Calculated properties

formula & system & functional & remark & free-surface segregation energy from an interstitial site in bulk MoSi2 (negative if bound) (solute on the TaN fracture surface) [eV] \\
\hline
interfacial B interstitial in the coincidence cell of tetragonal MoSi2(110) on N-terminated WC-type TaN(0001) & 1 solute per 0.71 nm², 4:9 surface unit cell match, twist angle 0.1°, TaN strain 2.8% and 2.5% & DFT-r2SCAN & not checked against measurements; an idealized interface, with no sites tried inside the TaN; the host has moments that may be an artifact; the fracture surfaces are metastable & -3.12 \\